Calculated properties

## Sr6AsP2At3 (space group C2/m), +1% uniaxial strain along [100]
PET-MAD-S 1.6 (machine-learned potential) results
volume per atom: 37.4 A^3/atom